First-principles data

formula & theory & energy relative to the starting structure [eV] \\
\hline
Si: silicon with 3 Ag and 1 H added, structure 93b381 & r²SCAN & -0.58 \\
HfO2: monoclinic HfO2 with 1 N and 1 H added, structure 215b91 & PBEsol & -1.01 \\